Calculated properties

r2SCAN+rVV10 run on (100) 180° domain wall in tetragonal PbTiO3, with a and b clamped to SrTiO3 finished: avg. Ti bond length, mid-domain = 2.008 angstrom, avg. Pb bond length, mid-domain = 2.656 angstrom, mean Ti bond length at the domain wall = 2.003 angstrom, mean Pb bond length at the domain wall = 2.819 angstrom, mean bond length l_av of Pb at the top of the barrier to domain-wall motion = 2.826 angstrom, mean bond length l_av of Ti at the top of the barrier to domain-wall motion = 1.993 angstrom
transition-state theory on optB88-vdW//r2SCAN+rVV10 run on bare W(110), reaction BuNH2 → C4H10N* + H* (by N-H scission; BuNH2 = butylamine), 1.13 nm² cell, gas at 10 Pa (remark: r2SCAN+rVV10 missed its lab check on sticking probabilities; with estimated vibrations) finished: log10(net TOF / s⁻¹) at 150 °C, without competing reactions = 2.8, log10(net TOF / s⁻¹) at 250 °C, without competing reactions = 4.2, log10(net TOF / s⁻¹) at 350 °C, without competing reactions = 4.2, log10(net TOF / s⁻¹) at 450 °C, without competing reactions = 3.8
r2SCAN+rVV10 run on methyl-terminated OSG (SiCOH) with Me/Si = 1.0 (Si22C22O33H66 cell), reaction Si-CH3 + H2 → Si-H + CH4 of one molecule with one Si-CH3 bond, at one 1.85 Å bond picked for a low transition state, with the attacked Si bonded to 2 O and 2 C, and the leaving C to 3 H and 1 Si at angles of 111°, 111° and 113° to the bond, in the product (remark: the glass is a bond-switching model) finished: net Bader charge of the silicon atom under attack = 3.01 e, net Bader charge on the reacting molecule's attacking H = -0.67 e
HSE06 on r2SCAN geometries run on Si in Fd-3m, under a constant hydrostatic tension of 2 GPa, in tension along [111], other stresses relaxed, stress and strain counted from the hydrostatic state (remark: not checked against measurements) finished: ideal tensile strength estimated at the r2SCAN peak strain = 20.4 GPa
HSE06 run on interstitial O in amorphous InGaZnO4, at a site where it rests at charge 0 as a peroxide ion, with O bonded to Ga at 1.85 Å, In at 2.28 Å, In at 2.29 Å, and O bonded to Zn at 1.96 Å, In at 2.22 Å (remark: a learned potential made the glass; not checked against measurements, and a related check on crystals missed; the RPA puts such levels lower in energy; one site in one model) finished: charge-state transition level (0/-2) under the CBM = 1.01 eV
transition-state theory on r2SCAN+rVV10 run on bare copper(111), MoCl5 adsorbed on a full inhibitor layer of pyridine (bound by pyridine → C5H4N* + ½ H2; 4.7 per nm²), less one molecule per cell,, 1.48 nm² cell (remark: not checked against measurements; with estimated vibrations) finished: molecular desorption activation energy from the local Arrhenius slope at 400 °C = 3.53 eV, log10 of the desorption prefactor of the molecularly adsorbed species in s⁻¹ at 400 °C = 17.7, log10 of the first-order rate constant for molecular desorption in s⁻¹ at 250 °C = -16.4, log10 of the first-order rate constant for molecular desorption in s⁻¹ at 400 °C = -8.8, log10 of the first-order rate constant for molecular desorption in s⁻¹ at 550 °C = -3.9
r2SCAN+rVV10 run on β-Si3N4(0001) with 6.0 NH2 and 6.0 NH per nm², etch step (*N)2(*NH)SiF + H2O(g) → (*N)2SiF(OH)···*NH2 (H2O adding across the Si-N back bond (to *NH)), 1.50 nm² cell (remark: this method missed its lab check on barriers) finished: reaction barrier with respect to the adsorbed reactant = 1.65 eV, transition-state energy vs. reactants at infinite separation = 1.21 eV, reverse activation barrier, E_a,rev = 0.67 eV
HSE06 run on monoclinic HfO2 in P21/c, C on O's site next to interstitial H, charge 0, spin 1/2, on the O site with 3 Hf at a mean 2.08 Å, about C1 symmetry, nucleus: H with 1 C at 1.10 Å and 1 Hf at 2.24 Å, part of the defect, 1.1 Å from the atom with the most spin (remark: this charge is never the stable one) finished: smallest-magnitude principal value of the ¹H hyperfine tensor = -5.43 MHz, middle principal ¹H HFC value by magnitude = -33.6 MHz, ¹H HFC A_zz (principal value of largest magnitude) = -67.7 MHz
LAK on r2SCAN geometries run on non-crystalline In-Zn oxide of metal composition In:Zn = 1:1, In atom (bonded to 6 O; 3.88 Å from the defect) at interstitial H (charge -1; as H on metal; nearest metals In at 2.0 Å, In at 2.0 Å, Zn at 2.8 Å, In at 2.9 Å and In at 3.8 Å) (remark: such values missed their lab check, which had only other elements; a learned potential made the glass; usually not the lowest form at this charge) finished: nuclear quadrupole interaction constant C_Q(¹¹⁵In) = -176 MHz
PBE0-D3(BJ)/SMD//B3LYP-D4 with no outer waters run on the aqueous conversion of [Sr(NH2OH)(H2O)7]²⁺ (dodecahedral, singlet, ligand bound by 1 amine N, protonated at O on N) to [Sr(NH2OH)(H2O)7]²⁺ (dodecahedral, singlet, ligand bound by 1 O on NH, protonated at coordinated O on N), ligand, in any protonation state: hydroxylamine (remark: not checked against measurements) finished: ΔG° at 25 °C = 8.7 kJ/mol
ωB97M-V//ωB97X-D3(BJ) run on the gas-phase dissociation Co(CO)2(NO)(NCMe)⁺ → Co(CO)2(NCMe)⁺ + NO, NCMe: acetonitrile (remark: not checked against measurements; spin-contaminated) finished: ΔE of dissociation at 0 K = 0.73 eV
CCSD(T)//ωB97X-D3(BJ) run on gaseous MoH, name: molybdenum monohydride (remark: not checked against measurements) finished: vertical ionisation energy (VIE) = 7.65 eV, adiabatic ionisation energy = 7.65 eV
HSE06 run on O vacancy in Mo(110)/m-HfO2(010)/Mo(110) with Δn_O = +5.6 nm⁻², 4.4 Å from the electrode's outer plane at interface 1, in the monoclinic HfO2, at a site bonded to 4 Hf, 9.4×10¹³ per cm² (remark: one site in one model; only its sign was checked against measurements) finished: electron barrier shift (positive for an increase in effective work function) = -0.02 eV
rev-vdW-DF2 run on NH* on Si-terminated NiSi2(111) (remark: this method missed its lab check) finished: formation energy w.r.t. NH3(g) + H2(g) = 0.39 eV
transition-state theory on ωB97M(2)//PBE0-D3(BJ) run on gas-phase reaction Mo(NtBu)2(StBu)2 + NH3 → Mo(NtBu)2(NH2)(StBu) + tBuSH (remark: not checked against measurements; the barrier from the reactants' complex may be much higher) finished: log10 of the reaction frequency per molecule (s⁻¹) in 100 Pa of co-reactant at 200 °C = -7.9, log10 of the reaction frequency per molecule (s⁻¹) in 100 Pa of co-reactant at 300 °C = -6.1, log10 of the reaction frequency per molecule (s⁻¹) in 100 Pa of co-reactant at 400 °C = -4.8
r2SCAN run on AlAuLa in Pnma, r2SCAN structure, axes b < c < a finished: ballistic conductance per unit area across the (001) plane = 0.365 ×10¹⁵ S/m², ballistic conductance per unit area across the (100) plane = 0.426 ×10¹⁵ S/m², ballistic conductance per unit area across the (010) plane = 0.433 ×10¹⁵ S/m², ballistic conductance per unit area across the (110) plane = 0.428 ×10¹⁵ S/m², ballistic conductance per unit area across the (101) plane = 0.413 ×10¹⁵ S/m², ballistic conductance per unit area across the (011) plane = 0.412 ×10¹⁵ S/m²
transition-state theory on rev-vdW-DF2//r2SCAN+rVV10 run on bare Mo(110), reaction [O]* + Mo(CO)6 → [O]Mo(CO)5* + CO at a full inhibitor layer of CF3COOH (bound by CF3COOH → C2OF3* + O* + ½ H2; 3.9 per nm²), 1.54 nm² cell, gas at 10 Pa (remark: not checked against measurements; with estimated vibrations) finished: log10 of the first-order rate constant for reaction of the adsorbed species, in s⁻¹, at 250 °C = -11.4
LAK on r2SCAN geometries run on non-crystalline In–Ga–Zn oxide with [In]:[Ga]:[Zn] = 1:2:1, O atom (bonded to 2 In and 1 Ga; 3.18 Å from the defect) at an O vacancy (charge +2; the missing O was bonded to 3 In; nearest metals In at 2.3 Å, In at 2.5 Å, In at 2.7 Å, Ga at 3.3 Å and Ga at 3.9 Å) (remark: such values missed their lab check; a learned potential made the glass) finished: electric quadrupole coupling constant C_Q of the O-17 nucleus = 5.05 MHz
r2SCAN+rVV10 run on tetragonal (P42/nmc) HfO2 with Al on 6.25% of the cation sites, Sc on 6.25% of the cation sites and compensating vacancies on 3.12% of the O sites, stress-free, one quasi-random Hf28Al2Sc2O62 cell (remark: not checked against measurements; the tetragonal cell is distorted, and is tetragonal only on average) finished: smallest pseudocubic lattice constant = 5.043 angstrom, intermediate pseudo-cubic cell parameter = 5.061 angstrom, long-axis lattice parameter of the pseudocubic cell = 5.129 angstrom
ωB97M-V//ωB97X-D3(BJ) run on gas-phase ion-pair formation e⁻ + SnH2(PMe3) → SnH(PMe3)⁺ + H⁻ + e⁻ (remark: not checked against measurements) finished: 0 K thermochemical threshold energy = 7.80 eV
r2SCAN-D4//ωB97X-D3(BJ) run on gas-phase dissociation HfF4(SMe2) → HfF3(SMe2) + F (remark: not checked against measurements) finished: 0 K bond dissociation energy = 6.96 eV
ωB97M-V without VV10//ωB97X-D3(BJ) run on gaseous Ge(vinyl)4, name: tetravinylgermane (remark: not checked against measurements) finished: orientationally averaged static electronic polarizability = 19.2 Å3
r2SCAN + Landauer transport run on Ti at the (10-12)[1-210] symmetric tilt grain boundary in hcp Ru, substituting for Ru, 2.92 solute atoms per nm² (remark: this method missed its lab check on pure metals' clean boundaries; may not be converged) finished: solute-induced increase in specific grain boundary resistance = 0.022 fΩ m², specific resistance = 0.567 fΩ m², average reflection probability R = 49.6 %, specific Landauer conductance (per unit area) = 0.8759 ×10¹⁵ S/m²
PBE0-D3(BJ)/SMD//B3LYP-D4 with 12 explicit outer waters run on the aqueous equilibrium [Cr(HO2)2(H2O)4]⁺ ⇌ [Cr(HO2)2(OH)(H2O)3] + H⁺, ligand, in any protonation state: peroxide (remark: the same calculation in ωB97M-V/SMD missed its lab check; the method's mean absolute error on like measurements is 2.2 log units) finished: acidity constant pK_a at 25 °C = 3.4
r2SCAN on HSE06 geometries run on 4H-SiC, Si_i, 4H polytype, charge +3, spin 1/2, about C3v symmetry (remark: this charge is never the stable one) finished: net spin magnetization summed over all C sites = 0.41 electrons, net spin magnetization summed over all Si sites = 0.59 electrons
optB88-vdW//rev-vdW-DF2 run on the reaction CHOH* → CH* + OH* on Si-terminated IrSi(011) (axes b < a < c) (remark: the same calculation in rev-vdW-DF2 missed its lab check) finished: forward barrier E_a,fwd, referenced to the adsorbed reactant = 0.05 eV
PBEsol on r2SCAN+rVV10 geometries run on rutile TiO2 with 1 Pb for Ti and 1 O vacancy in 12 formula units, lowest arrangement found, stress-free, space group Pm, the ideal rutile cell's axes a ≤ b (remark: this method missed its lab check; the rutile cell is partly reconstructed; the rutile cell can't hold a distortion that may lower it) finished: high-frequency dielectric constant along a = 6.82, electronic dielectric constant ε_∞ along b = 6.82, ε^∞_cc = 7.85
r2SCAN run on the B20 CoSi(001) / 7 atomic planes of N-terminated rock-salt TaN(111) / B20 CoSi(001) junction, listed from the bottom up, matched at 5:12:5 surface cells, strained by up to 2.7%, each crystal's close-packed rows turned from the last one's by 7° then 7° (remark: an idealized interface; a layer is distorted or partly rebuilt; a lower structure may exist) finished: bottom CoSi net charge per area (Bader partitioning) = 5.3 e/nm², Bader charge per area on the TaN (positive = electron deficit) = -6.8 e/nm², net Bader charge per area of the upper CoSi = 1.5 e/nm²
rev-vdW-DF2 on r2SCAN+rVV10 geometries run on one HF molecule on free-standing graphene with a divacancy whose 4 rim atoms are replaced by O (remark: r2SCAN+rVV10 missed its lab check on the few such cases measured; partly strain, at r2SCAN+rVV10's lattice constant) finished: ΔE_TS for permeation (vs. free gas) = 3.06 eV, permeation barrier height E(TS) − E(physisorbed) = 3.37 eV
a collision-limit estimate on ωB97M-V//PBE0-D3(BJ) run on the gas-phase reaction Cu(mmp) → Cu + mmp, mmp: 1-methoxy-2-methyl-2-propoxo (remark: not checked against measurements) finished: log10 of an upper bound on the high-pressure rate constant in s⁻¹ at 200 °C = -14.1, log10 of an upper bound on the high-pressure rate constant in s⁻¹ at 300 °C = -8.8, log10 of an upper bound on the high-pressure rate constant in s⁻¹ at 400 °C = -5.0
HSE06 on r2SCAN geometries run on WC in P-6m2, Ni diffusing interstitially (remark: not checked against measurements; a hybrid on so coarse a k-mesh is unreliable in a metal) finished: E_m in the (001) plane = 4.06 eV
ωB97X-D3(BJ) (ωB97X-V for some structures) run on gas-phase oxidative addition Ru(PhEt) + CH3OH → RuH(CH3O)(PhEt), PhEt: ethylbenzene finished: molar reaction entropy Δ_rS at T = 298 K and p = 1 bar = -177.9 J/(mol K), zero-point energy correction to the reaction enthalpy = 2.0 kJ/mol